Calculated properties

Within r²SCAN, GdIrO<sub>3</sub> (space group I4/mmm) is found to have a net magnetization of 0.00 μB/atom.

Within r²SCAN, La<sub>2</sub>Sn<sub>2</sub>Te (space group I4/mmm) is found to have a net magnetization of 0.00 μB/atom.

Zr<sub>5</sub>Co<sub>3</sub>C (space group P4/mmm) was studied in r²SCAN (remark: the magnetic order is undecided), where its net magnetization equals 0.00 μB/atom.

Within r2SCAN+rVV10, Ga<sub>2</sub>Sn<sub>2</sub>O<sub>5</sub> (space group P2<sub>1</sub>/c) is found to have a net magnetization of 0.00 μB/atom.